SCAN+rVV10 run on tetragonal Ti3Au4 (I4/mmm) finished: total magnetic moment per atom = 0.03 μB per atom
r²SCAN run on hexagonal VNi6Ge6 (P6/mmm) finished: total magnetic moment per atom = 0.18 μB per atom
PBEsol run on tetragonal Ti4TaFe5 (P4/mmm), (110) facet, 6.2 Å thick film finished: total magnetic moment per atom = 0.15 μB per atom
r²SCAN run on tetragonal Mn3Co4Ga (I4/mmm) finished: total magnetic moment per atom = 1.52 μB per atom
LDA (VWN) run on cubic CrRh3 (Pm-3m), (111) facet, 8.6 Å thick film finished: total magnetic moment per atom = 0.41 μB per atom
HSE12s run on VCdI4 (C2/m), sheet, 2 layers finished: total magnetic moment per atom = 0.50 μB per atom
r²SCAN run on tetragonal NbFe4Pt5 (P4/mmm), (110) facet, 7.7 Å thick film finished: total magnetic moment per atom = 1.39 μB per atom
LDA+SOC run on tetragonal CeRh2Ge2 (I4/mmm), (100) facet, 6.2 Å thick film finished: total magnetic moment per atom = 0.14 μB per atom
r²SCAN run on CuFeSb, (100) slab, ca. 8 Å thick, outermost copper exchanged for silver finished: total magnetic moment per atom = 0.86 μB per atom
r²SCAN+rVV10 run on Ca2MnI6 (P-31m), sheet, 2 layers finished: total magnetic moment per atom = 0.56 μB per atom
PBEsol run on MnNi2, (001) slab, approx. thickness: 11 Å, orientation: {100} (parent cubic basis) finished: total magnetic moment per atom = 1.46 μB per atom
PBEsol run on tetragonal CeCoGe (P4/nmm) finished: total magnetic moment per atom = 0.40 μB per atom
PBEsol run on LaCoNiAs2, (100) slab, ca. 8 Å thick, outermost lanthanum exchanged for neodymium finished: total magnetic moment per atom = 0.44 μB per atom
PBEsol run on tetragonal CoPd4Ni4 (I4/mmm) finished: total magnetic moment per atom = 0.69 μB per atom
PBEsol+U run on trigonal BaOsCoO6 (P312), (11-20) facet, 7.6 Å thick film finished: total magnetic moment per atom = 0.33 μB per atom
HSE06 run on NdTeCl, (001) slab, ca. 8 Å thick, outermost tellurium exchanged for sulfur finished: total magnetic moment per atom = 1.00 μB per atom
PBEsol run on trigonal U2PN2 (P-3m1), (10-11) facet, 5.8 Å thick film finished: total magnetic moment per atom = 0.56 μB per atom
HSEsol run on hexagonal Co3PtNi3 (P63/m), (0001) facet, 10.2 Å thick film finished: total magnetic moment per atom = 1.32 μB per atom
PBEsol run on FeCoPt2 (I4/mmm), (100) surface, 3.8 Å film finished: total magnetic moment per atom = 1.51 μB per atom
r²SCAN+rVV10 run on trigonal Rb2LiCrBr6 (P-3m1), (10-10) facet, 12.6 Å thick film finished: total magnetic moment per atom = 0.30 μB per atom
rVV10 run on monoclinic CuGeO3 (C2/m), nanosheet, layer count 1 (remark: not the ground state) finished: total magnetic moment per atom = 0.20 μB per atom
mBEEF run on tetragonal YbMn2Ge2 (I4/mmm), (100) facet, 7.8 Å thick film (remark: 4f moments left out) finished: total magnetic moment per atom = 1.22 μB per atom
PBEsol run on tetragonal Cs2IrClBr5 (I4mm), (100) facet, 14.7 Å thick film finished: total magnetic moment per atom = 0.11 μB per atom
HSE06 run on MnGe4Se5, (100) slab, with a thickness of about 9 Å finished: total magnetic moment per atom = 0.50 μB per atom